Computed values

| formula | symmetry | case | method | ¹⁷O hyperfine coupling (Axx + Ayy + Azz)/3 [MHz] | axial component of the ¹⁷O hyperfine tensor, (A∥ − A_iso)/2 [MHz] | CQ(¹⁷O) [MHz] | electric field gradient asymmetry parameter | spin density integrated over the atom's Voronoi cell [electrons] | s-projected spin magnetization within the atom's PAW sphere [electrons] |
|---|---|---|---|---|---|---|---|---|---|
| alpha-quartz SiO2 | P3221 | Au on Si's site, charge -2, spin 1/2, about C1 symmetry, nucleus: O with 1 Si at 1.57 Å and 1 Au at 1.97 Å, 1.97 Å from the atom with the most spin, the higher in isotropic coupling's size of 2 such | HSE06 hybrid DFT | -15.2 | -9.12 | -4.83 | 0.78 | 0.056 | 0.002 |